Computed values

crystal	space group	case	method	remark	result	experiment
C₂CsPdRb	P3m1	-	PET-OMat-S (machine-learned potential)	-	shear modulus (Hill average) 12.03 GPa; Young's modulus (Hill average) 31.83 GPa; elastic constant C11 32.27 GPa; elastic constant C12 17.87 GPa; elastic constant C13 7.23 GPa; elastic constant C33 199.3 GPa	-
InPS₃Se	P1	-	PBEsol	-	energy of formation -0.3 eV per atom	-
AsMn₂Na₃O₆	C2/m	with the lattice vectors of Na₃Mn₂SbO₆	PBEsol+DMFT	-	calculated band gap 3.0 eV	-
IrNiPd₂Si₄	Pm	-	LAK	-	density of states within about 0.2 eV of the Fermi level 0.225 states/eV per atom	-
C₂H₆Br₅SeTa	Cmc2₁	ε_biax = -0.8% in the (100) plane	HSE06+D3(BJ)	doubtful	mean electron mass 3.23 electron masses	-
Al₃As₆In₄Sb	R3m	-	PBEsol	-	volume 27 Å³ per atom	-
C₄H₄Cl₂	P-1	at a pressure of 4.5 GPa	GW (G0W0 from HSE06)	-	calculated smallest direct gap 4.629 eV	-
AlCuPtRu	F-43m	-	PET-OMat-S (machine-learned potential)	-	volume 14 Å³ per atom	-
HfSSe₅Sn₂	P3m1	-1.5% [1-100] uniaxial strain	r2SCAN+D3(BJ)	-	calculated band gap 0.8 eV	-
La4SbTe3	Cmmm	-	PET-MAD-S 1.6 (machine-learned potential)	-	volume 34 Å³ per atom	-
Al₇P₆Sb	Cm	+0.75% [010] uniaxial strain	DSH	-	calculated smallest direct gap 1.420 eV	-
CsMg₂NaP₂	P4mm	-	HSE06	-	volume 27 Å³ per atom	-
Au3CuIn2	P3m1	-	BEEF-vdW	doubtful: it includes the strain energy of another functional's geometry	energy of formation 0.1 eV per atom	-
In₄NiPd₅	C2/m	-	PET-OMat-S (machine-learned potential)	-	energy of formation -0.3 eV per atom	-
CCr₂PtW	P4/mmm	-	PBEsol	-	net moment 0.0 μB per atom	-
B₂FeInO₆	R-3	120° magnetic spiral	LDA+U	-	largest spin moment on one atom 3.958 μB; energy relative to the parallel start -15.61 meV per Fe atom	-
HfZr3Pb2As2	P3m1	-	HSEsol+SOC	-	density of states within about 0.4 eV of the Fermi level 0.594 states/eV per atom	-
MoNb₂P₅Ta₂	P-6m2	-2.25% axial strain along [11-20] at fixed cross-section	PET-OMat-S (machine-learned potential)	-	energy relative to the unstrained cell 7.034 meV/atom; uniaxial stress, positive in tension -6.595 GPa	-
Cr₇Ge	Pm-3	-	r2SCAN+rVV10	-	energy of formation 0.2 eV per atom	-
Cl₅NbSTl₂	I4mm	-	PBEsol+DMFT	-	largest lasting moment of a d shell in the paramagnet 0.000 μB; largest instantaneous moment of a d shell 1.558 μB	-
As₄BGaRb₆	C2	-	r2SCAN	-	energy of formation -0.5 eV per atom	-
YZn2In	Cmcm	-	PBEsol	-	density of states within about 0.2 eV of the Fermi level 0.335 states/eV per atom	-
Ag₅Cu₃	P2/m	-	r2SCAN	-	elastic Debye temperature 240.6 K	-
AlGa₄N₈ScY₂	Amm2	-	TASK	-	onset of strong absorption (10 per μm) 4.170 eV; reflectance at 589 nm 16.42 %; refractive index at 589 nm 2.363; extinction coefficient at 589 nm 0.000; refractive index at 193 nm 2.622; extinction coefficient at 193 nm 1.504	-
CrF₆Sr	Fm-3m	-	SCAN	-	density of states within about 0.2 eV of the Fermi level 0.976 states/eV per atom; spin polarisation near the Fermi level 100 %; largest spin moment on one atom 1.983 μB	-
CoMoNb	P3m1	-	PBEsol+DMFT	-	largest lasting moment of a d shell in the paramagnet 0.484 μB; largest instantaneous moment of a d shell 1.779 μB; mass enhancement of the quasiparticles 1.563	-
AuSbSn	P3m1	-	r2SCAN+D3(BJ)	doubtful: it includes the strain energy of another functional's geometry	energy of formation 0.0 eV per atom	-
cubic perovskite O₃SrTi	-	+3% shear, axes [001] and [110]	SOGGA11-X	-	onset of strong absorption (10 per μm) 6.039 eV; reflectance at 589 nm 12.00 %; refractive index at 589 nm 2.060; extinction coefficient at 589 nm 0.000; refractive index at 193 nm 2.826; extinction coefficient at 193 nm 0.449	unstrained O3SrTi (cubic perovskite, Pm-3m): refractive index 2.38 (single crystal, n0)
Al₅Ni₂Ti	P2/m	-	PBEsol	-	bulk modulus 125 GPa	-
AlAuV₂	I4/mmm	-	r2SCAN	-	density of states within about 0.2 eV of the Fermi level 0.640 states/eV per atom; shear modulus (Hill average) 56.67 GPa; Young's modulus (Hill average) 154.1 GPa; elastic constant C11 220.4 GPa; elastic constant C12 211.6 GPa; elastic constant C13 118.0 GPa	-
Al₂MgO₆Sn	P-3m1	-	GW (G0W0 from HSE06)	-	calculated smallest direct gap 3.050 eV; median energy of the optical transitions 13.98 eV	-
Ag₃AuSr₄	Pmm2	-	PBEsol	doubtful: it relaxed to a cell whose proportions differ from the given one's by over 8%	volume 30 Å³ per atom	-